Computed values

crystal; case; theory; interatomic distance between the newly bonded Si and H atoms in the product [Å]
Si(111), with one H on each top Si atom; etch step (*Si)GeHCl2 + HF(g) → *SiH + GeHCl2F(g) (HF breaking the last Ge-Si back bond), 1.15 nm² cell; r2SCAN+rVV10; 1.50